Simulation summary

Task: estimate the LAK result for orthorhombic TiPtNiAl₃ (Amm2).
Answer: density of states within about 0.4 eV of the Fermi level 0.484 states/eV per atom